Simulation summary

According to r2SCAN ΔSCF on r2SCAN+rVV10 geometries, an N atom (bonded to 2 C and Ta; N-C 1.45 Å, N-Ta 1.94 Å; one of 2 alike) of intact adsorbed Ta(NMe2)5 on clean NiSi(010) surface (indexed in Pnma with b as the shortest axis) (adsorbed at an areal density of 0.44/nm²) (remark: not checked against measurements; the thin slab distorts; the surface is metastable, as it has a lower form; at best metastable, as a reacted form is lower) has an initial-state part of the N 1s shift (relative to N bonded to 2 C and Ta in gaseous Ta(NMe2)5, a mean over 5 such atoms, after adding the adsorbate-free surface's work function) of 2.91 eV.
According to r2SCAN ΔSCF on r2SCAN+rVV10 geometries, an N atom (bonded to 2 C and Al) of intact adsorbed Al(NMe2)3 on clean CoSi₂(111) surface with Si–Co–Si trilayer termination (adsorbed at an areal density of 0.91/nm²) (remark: not checked against measurements) has an initial-state part of the N 1s shift (relative to N bonded to 2 C and Al in gaseous Al(NMe2)3, after adding the adsorbate-free surface's work function) of 1.02 eV.